Simulation summary

## a-In-Zn-O (cation ratio In:Zn = 1:2), Zn atom (bonded to 4 O; 2.75 Å from the defect) at an O vacancy (charge +2; the missing O was bonded to 1 In and 3 Zn; nearest metals Zn at 2.3 Å, In at 2.4 Å, Zn at 2.8 Å, Zn at 2.9 Å and Zn at 3.0 Å)
DFT-r2SCAN results
remark: such values missed their lab check; a learned potential made the glass
C_Q(⁶⁷Zn): 42.8 MHz
asymmetry ηQ of the quadrupole coupling tensor: 0.47

## a-In-Zn-O (cation ratio In:Zn = 5:1), Zn atom (bonded to 5 O at 1.98 to 2.10 Å), defect-free, quenched sample 5
r2SCAN with semicore states results
remark: such values missed their lab check; a learned potential made the glass
C_Q(⁶⁷Zn): 14.8 MHz

## amorphous Ga-Zn oxide (Ga:Zn = 1:5), Zn atom (bonded to 4 O at 1.91 to 2.05 Å), defect-free, quenched sample 7
LAK on r2SCAN geometries results
remark: such values missed their lab check; a learned potential made the glass
C_Q(⁶⁷Zn): 22.5 MHz

## a-Ga-Zn-O (cation ratio Ga:Zn = 1:1), Zn atom (bonded to 4 O at 1.90 to 2.09 Å), defect-free, quenched sample 6
r2SCAN with semicore states results
remark: such values missed their lab check; a learned potential made the glass
C_Q(⁶⁷Zn): 19.2 MHz

## a-Ga-Zn-O (cation ratio Ga:Zn = 2:1), Zn atom (bonded to 4 O; 3.84 Å from the defect) at interstitial H (charge -1; as H on metal; nearest metals Ga at 1.5 Å, Ga at 2.6 Å, Ga at 2.8 Å, Ga at 3.1 Å and Zn at 3.1 Å)
DFT-r2SCAN results
remark: such values missed their lab check; a learned potential made the glass; usually not the lowest form at this charge; includes a lasting rearrangement of the glass
C_Q(⁶⁷Zn): 21.8 MHz
asymmetry ηQ of the quadrupole coupling tensor: 0.75

## amorphous Ga-Zn oxide (Ga:Zn = 5:1), Zn atom (bonded to 4 O; 2.82 Å from the defect) at interstitial H (charge -1; as H on metal; nearest metals Zn at 1.7 Å, Ga at 1.7 Å, Zn at 2.8 Å, Ga at 3.1 Å and Ga at 3.1 Å)
DFT-r2SCAN results
remark: such values missed their lab check; a learned potential made the glass; usually not the lowest form at this charge
C_Q(⁶⁷Zn): -17.0 MHz
asymmetry ηQ of the quadrupole coupling tensor: 0.70

## amorphous 2:1:3 indium-gallium-zinc oxide, Zn atom (bonded to 4 O at 1.87 to 2.30 Å), defect-free, quenched sample 5
LAK on r2SCAN geometries results
remark: such values missed their lab check; a learned potential made the glass
C_Q(⁶⁷Zn): 37.8 MHz

## a-Ga-Zn-O (cation ratio Ga:Zn = 1:2), Zn atom (bonded to 4 O; 3.23 Å from the defect) at an O vacancy (charge 0; the missing O was bonded to 1 Ga and 3 Zn; nearest metals Ga at 1.4 Å, Zn at 1.6 Å, Zn at 2.2 Å, Zn at 2.3 Å and Zn at 3.2 Å)
LAK on r2SCAN geometries results
remark: such values missed their lab check; a learned potential made the glass
C_Q(⁶⁷Zn): 14.3 MHz

## amorphous In-Zn oxide (In:Zn = 1:3), Zn atom (bonded to 4 O; to 3 O without the defect; 3.62 Å from the defect) at an O vacancy with one H 2.1 Å away (charge -1; as H on metal; the missing O was bonded to 2 In and 2 Zn; the metals nearest to the vacant site are Zn at 1.7 Å, In at 2.0 Å, Zn at 2.3 Å, In at 2.6 Å and Zn at 2.6 Å)
DFT-r2SCAN results
remark: such values missed their lab check; a learned potential made the glass; it may ionize in a larger cell; metals trap two of the electrons, and in HSE06 such forms are almost never as stable as charge +1
C_Q(⁶⁷Zn): 36.8 MHz
asymmetry ηQ of the quadrupole coupling tensor: 0.34

## amorphous In-Ga-Zn oxide (In:Ga:Zn = 1:3:6), Zn atom (bonded to 5 O at 1.90 to 2.32 Å), defect-free, quenched sample 7
r2SCAN with semicore states results
remark: such values missed their lab check; a learned potential made the glass; the sign means little, as η is near 1
C_Q(⁶⁷Zn): -13.7 MHz

## a-In-Zn-O (cation ratio In:Zn = 1:5), Zn atom (bonded to 4 O; 3.70 Å from the defect) at an O vacancy holding two H (charge 0; as two H on metals; the missing O was bonded to 4 Zn; nearest metals Zn at 1.7 Å, Zn at 2.0 Å, Zn at 2.1 Å, Zn at 2.6 Å and In at 3.1 Å)
DFT-r2SCAN results
remark: such values missed their lab check; a learned potential made the glass
C_Q(⁶⁷Zn): 16.0 MHz
asymmetry ηQ of the quadrupole coupling tensor: 0.74

## amorphous In-Ga-Zn oxide (In:Ga:Zn = 3:1:2), Zn atom (bonded to 4 O; to 5 O without the defect; 2.72 Å from the defect) at interstitial H (charge -1; as a hydroxyl; nearest metals In at 2.5 Å, In at 2.6 Å, Zn at 2.6 Å, Zn at 2.7 Å and Zn at 2.7 Å)
HSE06 on r2SCAN geometries results
remark: such values missed their lab check; a learned potential made the glass; metals trap two of the electrons, and in HSE06 such forms are almost never as stable as charge +1; includes a lasting rearrangement of the glass
C_Q(⁶⁷Zn): 18.0 MHz

## amorphous In-Ga-Zn oxide (In:Ga:Zn = 2:3:1), Zn atom (bonded to 4 O; 3.79 Å from the defect) at an O vacancy holding two H (charge +2; as one H on metal and a hydroxyl; the missing O was bonded to 1 In and 2 Ga; nearest metals Ga at 1.9 Å, In at 2.1 Å, Ga at 2.5 Å, In at 3.1 Å and Ga at 3.5 Å)
HSE06 on r2SCAN geometries results
remark: such values missed their lab check; a learned potential made the glass
C_Q(⁶⁷Zn): 26.5 MHz